First-principles data

We ran r2SCAN on rhombohedral B1 Sc2 (space group No. 166) and found that its largest atomic moment is 0.29 μB, its magnetisation is 0.19 T, its size of the spin polarisation at Fermi level is 58 % and its lead of parallel spins over the best other order is 63.8 meV per magnetic atom.
We ran r2SCAN on cubic CdO2 (space group Pa-3) and found that its static permittivity that screens a point charge is 9.2.
We ran optB86b-vdW on rhombohedral Al1 Ba2 Pd1 (space group No. 160) and found that its net magnetic moment is 0.00 μB per atom.
When rhombohedral As1 Cd1 In1 S1 (space group No. 160) is calculated with r2SCANh, the calculated band gap is 1.00 eV.